When a neutral Si vacancy in WSiC2 (space group R3m) (28-atom cell) is calculated with DFT-PBEsol, the mean radial displacement of the defect's first coordination shell (positive outward) is 0.286 Å and the largest atomic shift in the host crystal is 0.311 Å.

When a (100)-oriented surface of Ru2Si (space group Pnma) (5.2 Å film) is calculated with DFT-PBEsol, the DOS near E_F (about ±0.2 eV) is 1.058 states/eV per atom.

We ran DFT-r2SCAN on a (11-20)-oriented surface of KO3Br (space group R3m) (17.8 Å film) and found that its EA is 2.26 eV.

We ran DFT-PBEsol on Hf4CN (space group Cmmm) and found that its minimum optical phonon frequency ω_min at the Γ point (imaginary modes negative) is 44.85 1/cm.